With r2SCAN+rVV10, we obtain for BMe3 adsorbed on fluorinated α-Al2O3(0001), with 15.3 bridging F per nm² (coverage 0.73 per nm², intact) a shortest nonbonded distance from adsorbate H to surface F of 2.62 Å.